DFT results

Sn (I4/mmm, no. 139)
functional: PBEsol
lowest optical phonon frequency at Γ (imaginary shown as negative): 35.40 cm⁻¹

Sn$_2$Fe$_3$Mn$_3$ (P4mm, no. 99)
functional: PET-OMat-S (machine-learned potential)
lowest optical phonon frequency at Γ (imaginary shown as negative): 111.1 cm⁻¹

WMoS2Se2, sheet, +3.2% uniaxial strain along a shortest lattice vector, other dimensions held
functional: GFN1-xTB (tight binding)
lowest optical phonon frequency at Γ (imaginary shown as negative): 93.63 cm⁻¹

ordered NaMg$_{0.5}$Cd$_{0.5}$ (P6$_3$/mmc, no. 194), +1.5% uniaxial strain along [1-100]
functional: MACE-MPA-0 (machine-learned potential)
lowest optical phonon frequency at Γ (imaginary shown as negative): 41.65 cm⁻¹

calcite-type VBO$_3$ (R$\bar{3}$c, no. 167)
functional: MACE-MPA-0 (machine-learned potential)
lowest optical phonon frequency at Γ (imaginary shown as negative): 186.9 cm⁻¹

AlZrB$_4$ (Pmmm, no. 47)
functional: LDA
lowest optical phonon frequency at Γ (imaginary shown as negative): 157.3 cm⁻¹

Ag2Pb3 (P-3m1)
functional: PET-OMat-S (machine-learned potential)
lowest optical phonon frequency at Γ (imaginary shown as negative): 43.26 cm⁻¹

tetragonal YOCl
functional: r²SCAN
lowest optical phonon frequency at Γ (imaginary shown as negative): 99.24 cm⁻¹
mean electronic dielectric constant ε$_∞$: 3.979
mean long-wavelength refractive index: 1.995
Δn (n$_e$ − n$_o$): -0.069